Simulation summary

Compound; Space group; Case; Method; Mean nearest-neighbour distance [Å]; Shortest center-to-vertex distance in the In coordination polyhedron [Å]; Maximum first-shell bond length around indium [Å]
InGa₄AlN₆; #143; [0001] axis strained by -1.5%, remaining dimensions unchanged; r2SCAN; 1.927; 2.133; 2.163